Calculated properties

DFT-r2SCAN predicts that Ag3Ga2Sn (Cmcm) has a 400–700 nm absorption cross section per volume of a sphere in water in the small-particle limit of 11 μm²/μm³ and a 700–1350 nm absorption cross section per volume of a sphere in water in the small-particle limit of 2.4 μm²/μm³.
r²SCAN+U predicts that KMnHP3O10 (P-1) has a mean net atomic charge of K from Bader analysis of 0.92 e, a mean net atomic charge of Mn from Bader analysis of 1.98 e, a mean net atomic charge of H from Bader analysis of 0.68 e, a mean net atomic charge of P from Bader analysis of 3.89 e and a mean net atomic charge of O from Bader analysis of -1.52 e.
r²SCAN+rVV10 gives C12H9Cl2N3O4 (P-1, No. 2) a calculated Eg of 3.19 eV.
DFT-r2SCAN predicts that intermetallic Ag8Al3 (C2/m, No. 12) has an imaginary dielectric function ε2 (interband only) at 3 eV of 8.3 and an imaginary dielectric function ε2 (interband only) at 5 eV of 3.8.
r²SCAN shifted to the HSE06 gap gives the copper scandium selenide CuScSe2 (P2/m, No. 10) a b-axis refractive index at 589 nm of 3.93, a refractive index (589 nm, 34° from c) of 4.06 and a RI at 589 nm (vibration direction 33° from a) of 4.22.
r²SCAN+rVV10 gives intermetallic Y5SnBi4 (I4/m, No. 87) an elastic stiffness constant C16 of 21.3 GPa.
DFT-r2SCAN gives intermetallic Sr3Zn2Ga9 (Immm, No. 71) a 400–700 nm absorption cross section per volume of a sphere in water in the small-particle limit of 12 μm²/μm³ and a 700–1350 nm absorption cross section per volume of a sphere in water in the small-particle limit of 4.7 μm²/μm³.
DFT-r2SCAN predicts that the copper manganese sulfide Cu4MnS4 (I-42m, No. 121) has a Bader volume averaged over Cu sites of 13.0 Å3, a Bader volume averaged over Mn sites of 10.5 Å3 and a Bader volume averaged over S sites of 22.2 Å3.
r²SCAN+U+rVV10 gives TiBrCl (Pmn21) an intralayer electron effective mass of 4.1 mₑ, an electron density-of-states effective mass of 7.4 mₑ, a Nc at room temperature of 5e+20 cm⁻³, a gap to the next-higher conduction band in the same spin channel of 0.00 eV, a hole mass of 13 mₑ and an effective mass of holes within the layers of 8.4 mₑ.
DFT-r2SCAN predicts that Hf2CoRh (P4/mmm) has an imaginary dielectric function ε2 (interband only) at 0.5 eV of 40, an imaginary dielectric function ε2 (interband only) at 0.75 eV of 31, an imaginary dielectric function ε2 (interband only) at 1 eV of 21, an imaginary dielectric function ε2 (interband only) at 1.25 eV of 17, an imaginary dielectric function ε2 (interband only) at 1.5 eV of 14 and an imaginary dielectric function ε2 (interband only) at 2 eV of 15.
r²SCAN+rVV10 gives the magnesium beryllium chloride Mg2BeCl6 (C2/c, No. 15) a 3p orbital population per Cl atom (occupied states) of 5.6 and a centre of gravity of the occupied Cl 3p states with respect to the top of the valence band of -1.35 eV.
r²SCAN+U predicts that the lanthanum cerium aluminum oxide LaCeAl2O6 (P4/mmm, No. 123) has a nearest-neighbour bond length d(Al–O) of 1.88 angstrom, a nearest-neighbour bond length d(Ce–O) of 2.66 angstrom and a nearest-neighbour bond length d(La–O) of 2.67 angstrom.